| Compound | Symmetry | Method | Average Se-site bond length (2 nearest neighbors) [Å] |
|---|---|---|---|
| RbNaZnSe$_{2}$ | C2/c | HSE | 2.512 |